DFT results

1. La2YInO [P4/mmm]: r2SCAN+rVV10 interband ε2 (0.5 eV) 18, interband ε2 (0.75 eV) 28, interband ε2 (1 eV) 23, interband ε2 (1.25 eV) 25, interband ε2 (1.5 eV) 33, interband ε2 (2 eV) 17
2. Y4AuInO [Cmcm]: DFT-r2SCAN interband ε2 (3 eV) 7.3, interband ε2 (5 eV) 4.9
3. YScInGa [F-43m]: DFT-r2SCAN interband ε2 (3 eV) 16, interband ε2 (5 eV) 8.7
4. Ba2AgZn3In4 [P-4m2]: DFT-r2SCAN interband ε2 (0.5 eV) 51, interband ε2 (0.75 eV) 31, interband ε2 (1 eV) 25, interband ε2 (1.25 eV) 22, interband ε2 (1.5 eV) 23, interband ε2 (2 eV) 16